outward O diffusion at Rh(111), O_sub → O_ads between lowest-energy sites, starting depth ≤ 2.15 Å, weakest-bound of 8 adatoms per cell (14.2 nm⁻²), the rest coadsorbed / r²SCAN+rVV10 + harmonic transition-state theory on rescaled rev-vdW-DF2 geometries and vibrations (remark: not checked against measurements; the slab may have a lower magnetic state; the saddle leads to a state with a displaced host atom) / base-10 logarithm of the rate constant in s⁻¹ at 200 °C -0.2 / base-10 logarithm of the rate constant in s⁻¹ at 300 °C 2.2 / base-10 logarithm of the rate constant in s⁻¹ at 400 °C 3.9
amorphous form of InGaZnO$_4$, Ga atom (bonded to 4 O; to 5 O without the defect; 3.63 Å from the defect) at interstitial H (charge -1; as H on metal; nearest metals Zn at 1.6 Å, In at 1.9 Å, Zn at 2.5 Å, Ga at 3.5 Å and Ga at 3.5 Å) / LAK on r²SCAN geometries (remark: such values missed their lab check; a learned potential made the glass; usually not the lowest form at this charge) / nuclear quadrupole coupling constant C_Q of ⁷¹Ga -24.3 MHz
polar o-Hf$_{0.5}$Zr$_{0.5}$O$_2$ with 6.25% of the cations replaced by Sr and 3.12% of the O sites left vacant as compensation, (111) layer, +2% biaxial strain, one quasi-random Hf$_{15}$Zr$_{15}$Sr$_2$O$_{62}$ structure, lowest polarization-inversion path found with no constraint on the path, 32 formula units / r²SCAN+rVV10 / V$_{TS}$ per cation 34.54 Å3 / theoretical band gap (at the transition state) 4.31 eV
amorphous In-Ga-Zn oxide (In:Ga:Zn = 2:3:1), Zn atom (bonded to 4 O; 3.49 Å from the defect) at interstitial H (charge -1; as a hydroxyl; nearest metals Ga at 2.5 Å, In at 2.7 Å, Ga at 2.9 Å, In at 2.9 Å and Ga at 3.1 Å) / LAK on r²SCAN geometries (remark: such values missed their lab check; a learned potential made the glass; metals trap two of the electrons, and in HSE06 such forms are almost never as stable as charge +1) / ⁶⁷Zn C_Q 22.7 MHz
clean (111) surface of Cu$_2$O, Si atom (in Cl2HSi; bonded to H and 2 Cl, and to O of the surface) of reacted SiHCl3 (split into Cl2HSi (on Cu and O) and Cl (on Cu)), surface concentration Γ = 0.81 nm⁻² / r²SCAN+rVV10 (remark: another termination may be more stable; the surface is metastable, as it has a lower form; includes a rearrangement of the slab; other products may be lower) / silicon–hydrogen bond length 1.46 angstrom / d$_{min}$(Si–Cl) 2.02 angstrom / maximum bond distance r$_{max}$(Si–Cl) 2.14 angstrom / bond length between adsorbate Si and surface O 1.62 angstrom / vertical distance above the highest heavy atom of the adsorbate-free surface 1.5 angstrom
amorphous In-Ga-Zn-O (In:Ga:Zn = 2:1:2), In atom (bonded to 5 O; 2.73 Å from the defect) at interstitial H (charge +1; as a hydroxyl; nearest metals Zn at 2.5 Å, Ga at 2.5 Å, Zn at 2.5 Å, In at 2.7 Å and In at 2.7 Å) / r2SCAN (remark: such values missed their lab check, which had only other elements; a learned potential made the glass; includes a lasting rearrangement of the glass) / nuclear quadrupole interaction constant C_Q(¹¹⁵In) 148 MHz / quadrupolar asymmetry parameter η$_Q$ 0.58
molybdenum carbide (Mo$_2$C) (Pbcn), Cd on the C site, chemical-potential range limited by precipitation of the pure elements or by vacancies forming spontaneously, without other compounds as competing phases / PBEsol on r²SCAN geometries (remark: not checked against measurements) / defect formation energy of dissolved Cd, Mo-rich chemical potentials, bulk Cd reference 7.37 eV / defect formation energy of dissolved Cd, C-rich chemical potentials, bulk Cd reference 7.98 eV
interstitial oxygen in amorphous indium gallium zinc oxide (In:Ga:Zn = 1:2:1) / HSE06 (remark: a learned potential made the glass; not checked against measurements; it may sooner change its charge at most sites; a lower hop is often missed) / standard deviation over sites of the lowest single-hop barrier (charge 0, the O-O bond passes to another pair of O) 0.26 eV
fivefold-coordinated site on ScF$_3$(100), ligand transfer F* + HI → I* + HF, which hands I to a top Sc atom (originally bonded to 5 F), in-plane supercell area: 1.62 nm2 / r²SCAN+rVV10 (remark: not checked against measurements) / reaction energy from the separated reactants to the separated products 0.00 eV / energy of reaction from the isolated reactants to the adsorbed products, without desorption -0.34 eV / E$_{des}$ of the gaseous product 0.34 eV
clean GaAs(111)A-(2×2) surface, reaction AsH3(g) → AsH2* + H* (dissociative adsorption; AsH2 goes to the Ga atom and H to the As atom) at two bonded surface atoms (bare Ga and bare As), 1.66 nm² simulation cell / transition-state theory on HSE06-D3(BJ)//r²SCAN+rVV10 (remark: r2SCAN+rVV10 missed its lab check on barriers) / base-10 logarithm of the per-site rate (s⁻¹, per free site) of barrier crossing from the gas at 1 Torr and 400 °C -1.7 / base-10 logarithm of the per-site rate (s⁻¹, per free site) of barrier crossing from the gas at 1 Torr and 550 °C -0.8 / base-10 logarithm of the per-site rate (s⁻¹, per free site) of barrier crossing from the gas at 1 Torr and 700 °C -0.2 / log10(k/s⁻¹) from the adsorbed state at 400 °C 4.5 / log10(k/s⁻¹) from the adsorbed state at 550 °C 5.9 / log10(k/s⁻¹) from the adsorbed state at 700 °C 6.8
amorphous In-Ga-Zn-O (In:Ga:Zn = 10:1:1), In atom (bonded to 5 O; 2.98 Å from the defect) at an O vacancy holding two H (charge 0; as two H on metals; the missing O was bonded to 2 In and 1 Ga; nearest metals In at 1.8 Å, In at 2.1 Å, Ga at 2.9 Å, In at 3.2 Å and In at 3.5 Å) / LAK on r²SCAN geometries (remark: such values missed their lab check, which had only other elements; a learned potential made the glass) / nuclear quadrupole interaction constant C_Q(¹¹⁵In) 232 MHz
Pt substituting for W in amorphous Ni$_{55}$W$_{45}$, site-averaged / PBEsol on r²SCAN geometries (remark: not checked against measurements; a learned potential made the glass; only 1 site gave a value; sites were chosen for an easy hop of the host's atom) / solute–vacancy binding energy for an adjacent W vacancy (positive = attraction) 0.12 eV / ΔE‡ for the hop into a neighboring W vacancy 0.54 eV
MoSi$_2$ deposited by thermal ALD (MoF$_5$ pulse, then SiH$_3$Cl pulse) on Mo/Si-terminated tetragonal MoSi$_2$(110), doses: 10 Pa for 2 s then 100 Pa for 10 s, with 5 s purges / a mean-field microkinetic model on RPBE//rev-vdW-DF2 (worse than guessing on published processes) (remark: this model missed its lab check; growth from the precursor alone may be false; some by-products' volatility is assumed; no growth of MoSi2; that may be false, as this functional puts deposition too far uphill; the amount may depend on the film's assumed reach) / net GPC (Mo, 100 °C) 0.068 atoms/nm² / net GPC (Si, 100 °C) 0.14 atoms/nm²
bare (111)-oriented aluminum surface, surface Al atom (bonded to 6 Al, and to C of the adsorbate; 0.6 Å above the adsorbate-free surface's top heavy atom) beside the adsorbed product of the step GaMe3 → GaMe2* + Me*, surface concentration Γ = 0.91 nm⁻² / PBEsol ΔSCF on r²SCAN+rVV10 geometries (remark: its lab check passed, but had no case like this; the product may have lower forms) / Al 2p3/2 BE (vs. E$_F$, one-point calibration to experiment) 72.62 eV / ΔBE(Al 2p3/2) vs. the substrate peak -0.02 eV
Si$_2$Cl$_6$ adsorbed on the Br-precovered Si-terminated C54-TiSi$_2$(111) surface (8.8 Br/nm²), periodic surface cell of 1.36 square nanometres / rev-vdW-DF2 (remark: the surface itself rearranges; the layer rearranges into a lower form than its reference; the search may have missed a lower arrangement of the layer; may include a further rebuilding of the surface; the layer is metastable) / total net Bader charge summed over the adsorbate atoms -0.01 e / ΔΦ$_{ads}$ -0.01 eV / upper end of the adsorbate's harmonic vibrational spectrum 584 cm-1
interstitial O at the Σ5 (310)[001] symmetric tilt grain boundary in diamond-cubic Si, charge state q = 0, one solute per 0.94 nm² of boundary / r²SCAN + an RPA correction (remark: not checked against measurements; the RPA isn't converged) / ΔE$_{seg}$ for the lowest-energy segregation site, bulk Si interstitial reference (negative = attractive) -0.61 eV